1. SnO2(110) (rutile, fluorinated, F coverage 9.3 nm⁻²), top Sn atom (originally bonded to 5 O and 1 F) carrying 4 H (the surface has 4 F fewer), 1.29 nm² slab cell: r2SCAN+rVV10 (remark: a state may be metastable; sensitive to the slab's thickness) QTAIM charge of the Sn atom 1.51 e, total ligand charge from Bader analysis -1.29 e, Δz of the Sn atom (positive outward) 3.45 angstrom, number of surface bonds retained by the Sn atom 0